Calculated properties

bixbyite indium oxide, Hg at the In position, charge state +1, at the In site coordinated by 6 O at 2.13–2.23 Å | r²SCAN (remark: such values missed their lab check, which had only other elements) | initial-state In 3d core-level shift (CLS) in binding energy vs. pristine bulk, mean over 2 atoms 3.4 Å from the defect centre: 0.52 eV | initial-state In 3d core-level shift (CLS) in binding energy vs. pristine bulk, mean over 4 atoms 3.5 Å from the defect centre: 0.25 eV | initial-state In 3d core-level shift (CLS) in binding energy vs. pristine bulk, mean over 3 atoms 3.8 Å from the defect centre: 0.43 eV
IGZO [P2/m, no. 10], pair made of Hf at the In position and a vacancy on the In sublattice, Ga/Zn row ordering, q = -2, In site with 6 O neighbors at 2.15–2.21 Å plus In site with 6 O neighbors at 2.17–2.23 Å | r²SCAN (remark: such values missed their lab check, which had only other elements) | initial-state In 3d BE shift vs. pristine bulk (one atom at 2.8 Å from the defect center, lower-valued of 2 distinct environments there): -0.67 eV | initial-state In 3d core-level binding energy shift relative to the pristine crystal for an atom 2.8 Å from the defect center (higher value of 2 inequivalent site types at that distance): -0.57 eV | initial-state In 3d BE shift vs. pristine bulk (one atom, 4.2 Å from defect center): -0.83 eV | initial-state In 3d BE shift vs. pristine bulk (one atom, 4.3 Å from defect center): -0.96 eV | initial-state In 3d BE shift vs. pristine bulk (one atom, 4.8 Å from defect center): -0.97 eV